Calculations on the (Zr(Al) + B(Al)) complex in wurtzite aluminum nitride (charge -1, spin 1, about Cs symmetry, nucleus: Al with 4 N at 1.83 to 1.92 Å, 3.45 Å from the atom with the most spin, mean of 2 alike) with HSE06 (remark: sensitive to the k-mesh; the isotropic part lacks core polarization) yield a smallest-magnitude principal component of A(²⁷Al) of 9.75 MHz, an intermediate-magnitude principal component of A(²⁷Al) of 10.3 MHz and a largest-magnitude principal component of A(²⁷Al) of 11.9 MHz. With HSE06, we obtain for the (O(i) + Y(Al)) complex in α-alumina [R-3c] (charge +1, spin 1/2, about C1 symmetry, nucleus: Al with 6 O at 1.77 to 1.96 Å, 1.79 Å from the atom with the most spin) (remark: the isotropic part lacks core polarization) a smallest-magnitude principal component of A(²⁷Al) of -14.1 MHz, an intermediate-magnitude principal component of A(²⁷Al) of -18.2 MHz and a largest-magnitude principal component of A(²⁷Al) of -18.9 MHz.